First-principles data

AbA BcB-stacked Janus bilayer MoSSe (S-Mo-Se/Se-Mo-S), biaxially strained by +4%, stacking written from the bottom layer up, anion sites capitalized by DFT (LDA) (remark: not checked against measurements) → spacing of the atomic planes bounding the van der Waals gap 3.003 Å, ΔV (top vacuum − bottom vacuum) -71.8 mV, interlayer shear mode (SM) frequency for rigid layers 22.8 1/cm, wavenumber of the rigid-layer breathing mode 34.3 1/cm, valence band splitting at the K point (top two bands) 86 meV, ΔV (electrostatic potential averaged over atomic sites, top layer − bottom layer) -68.9 mV
bilayer of WSiGeN4 (N-Ge-N-W-N-Si-N from the bottom) on MoSi2N4 in AbBcBbA BaAcAaB stacking, sites labeled bottom to top, uppercase for anions and lowercase for cations, strained to the same lattice parameter by r²SCAN+rVV10 (remark: not checked against measurements) → spacing of the atomic planes bounding the van der Waals gap 2.843 Å, ΔV (top vacuum − bottom vacuum) 618.9 mV, interlayer shear mode (SM) frequency for rigid layers 22.4 1/cm, wavenumber of the rigid-layer breathing mode 32.7 1/cm, electron transfer between the layers (positive when the upper layer gains electrons) -1.45 ×10¹² cm⁻²
AbC BcA stacking configuration of parallel bilayer MgI2, anion positions in capital letters, lowest atomic plane first by r²SCAN+rVV10 → spacing of the atomic planes bounding the van der Waals gap 3.589 Å, interlayer shear mode (SM) frequency for rigid layers 12.0 1/cm, wavenumber of the rigid-layer breathing mode 25.1 1/cm
PtSSe (S-Pt-Se from the bottom) on PtSe2 bilayer in AbC AbC stacking, sites labeled bottom to top, uppercase for anions and lowercase for cations, strained to the same lattice parameter by r²SCAN+rVV10 (remark: not checked against measurements) → spacing of the atomic planes bounding the van der Waals gap 2.704 Å, ΔV (top vacuum − bottom vacuum) 477.1 mV, interlayer shear mode (SM) frequency for rigid layers 22.9 1/cm, wavenumber of the rigid-layer breathing mode 23.3 1/cm, electron transfer between the layers (positive when the upper layer gains electrons) 8.51 ×10¹² cm⁻²